DFT (PBEsol) predicts that the (100) facet of Rb₂TiF₅ in Immm (10.0 Å film) has a maximum atom-resolved spin moment of 0.815 μ_B. r2SCAN meta-GGA predicts that Cs₂InCrI₆ in Fm3̄m (remark: not the ground state) has a maximum atom-resolved spin moment of 3.255 μ_B. r2SCAN+rVV10 predicts that a titanium-for-scandium substitution in Sc₂C₃N₆ in R3̄c (1 in 8) (remark: doubtful: the run may have ended in a false, metastable or unconverged electronic or spin state) has a maximum atom-resolved spin moment of 0.714 μ_B. HSE06 hybrid DFT predicts that CoAu₃Ni₃ in Imm2 has a maximum atom-resolved spin moment of 2.272 μ_B. HSEsol gives the (001) facet of ZnVO₃ in Pnma (10.1 Å film) a maximum atom-resolved spin moment of 0.932 μ_B. HSE06+D3(BJ) predicts that an atomically thin sheet of Nb₃ReSe₈ in Cm (2 layers) has a maximum atom-resolved spin moment of 0.678 μ_B. PBEsol+U gives gadolinium vanadate in I4₁/amd a maximum atom-resolved spin moment of 6.847 μ_B. PBEsol+U gives Mg₂PbMnO₆ in R3 a maximum atom-resolved spin moment of 3.081 μ_B. DFT (PBEsol) predicts that MoIn2SbO8 in Cmmm (remark: not the ground state) has a maximum atom-resolved spin moment of 0.520 μ_B. HSE06 hybrid DFT gives the (110) facet of thortveitite-type cobalt(II) pyrophosphate (10.0 Å film) a maximum atom-resolved spin moment of 2.734 μ_B. DFT (PBEsol) gives Y₅Ru₂O₁₂ in C2/m (remark: doubtful: differences from other cells or methods may come from unequal k-meshes, smearings or other settings) a maximum atom-resolved spin moment of 1.246 μ_B. r2SCAN+rVV10 predicts that BaOsF6 in R-3m has a maximum atom-resolved spin moment of 1.206 μ_B. r2SCAN meta-GGA gives the (010) facet of chromium(III) oxide in Immm (3.9 Å film) (remark: not the ground state) a maximum atom-resolved spin moment of 2.906 μ_B. HISS predicts that the (112̄0) facet of RbCoBiCl₆ in P312 (10.0 Å film) has a maximum atom-resolved spin moment of 2.750 μ_B. DFT-LDA predicts that K₂Mn₃S₄ in P2/c (remark: not the ground state) has a maximum atom-resolved spin moment of 4.526 μ_B. HSE06 hybrid DFT gives the (11-20) surface of TlCoBiCl6 in P312 (6.7 Å film) a maximum atom-resolved spin moment of 2.644 μ_B. PBEsol+SOC predicts that a manganese-for-boron substitution in boron nitride in F4̄3m (1 in 27) (remark: doubtful: differences from other cells or methods may come from unequal k-meshes, smearings or other settings) has a maximum atom-resolved spin moment of 3.238 μ_B. TASK predicts that Rb₂MnBr₄ in I4/mmm has a maximum atom-resolved spin moment of 4.599 μ_B. MGGAC predicts that PtNiC₆N₆ in Fm3̄m has a maximum atom-resolved spin moment of 1.732 μ_B. HSE06 hybrid DFT predicts that a strontium-for-gadolinium substitution in gadolinium nickelate in R3̄c (1 in 8) has a maximum atom-resolved spin moment of 6.941 μ_B. HSEsol gives Mn₂GeI₆ in P3̄1m (remark: not the ground state) a maximum atom-resolved spin moment of 4.533 μ_B. HISS predicts that the (110) surface of MgMnBi2S4Br2 in C2/m (11.1 Å film) (remark: not the ground state) has a maximum atom-resolved spin moment of 4.613 μ_B. r2SCAN+rVV10 predicts that the (112̄0) facet of CoOsF₆ in R3̄ (5.2 Å film) has a maximum atom-resolved spin moment of 2.616 μ_B. DD-RSH-CAM predicts that a neutral N vacancy in K2NaAg3C6N6 in P-31m (36-atom cell) (remark: doubtful: differences from other cells or methods may come from unequal k-meshes, smearings or other settings) has a maximum atom-resolved spin moment of 1.201 μ_B. HSE06 hybrid DFT gives an atomically thin sheet of MnAlTe₄ in P2/m (1 layer) a maximum atom-resolved spin moment of 3.797 μ_B. HSE06 hybrid DFT gives the (100) surface of Sr2MnTeO6 in I4/m (8.4 Å film) (remark: not the ground state) a maximum atom-resolved spin moment of 3.443 μ_B. TM predicts that a molybdenum-for-tantalum substitution in Mg₂TaN₃ in C2/m (1 in 6) (remark: doubtful: differences from other cells or methods may come from unequal k-meshes, smearings or other settings) has a maximum atom-resolved spin moment of 0.643 μ_B. DFT (PBEsol) gives FeCo₃Al₂ in P4/mmm a maximum atom-resolved spin moment of 2.811 μ_B. HISS gives neutral hydrogen at an interstitial site in ZrNb₂MoS₈ in Imm2 (24-atom cell) a maximum atom-resolved spin moment of 0.595 μ_B. r2SCAN meta-GGA predicts that a slab model of the (001) surface of Ta₄Mo (about 8 Å thick ({100} on the underlying cubic axes), with Zr for the outermost Ta) (remark: doubtful: a missing or small moment may come from starting with too little spin, or none) has a maximum atom-resolved spin moment of 0.000 μ_B. HSE03 gives the (100) facet of Rb₂VF₂Br₄ in I4/mmm (11.2 Å film) a maximum atom-resolved spin moment of 1.012 μ_B. DFT (PBEsol) gives a neutral vacant oxygen site (next to 1 Hf and 2 V) in V₄HfTiO₁₀ in Amm2 (48-atom cell) a maximum atom-resolved spin moment of 1.523 μ_B.